{"formula": "SrK₃F₅", "sg": "P4/nmm", "xc": "DFT-r2SCAN", "calculated band-gap energy [eV]": 6.0}
{"formula": "K4Na2Co2O5", "sg": "P42/mnm", "xc": "r²SCAN+U", "calculated band-gap energy [eV]": 1.9}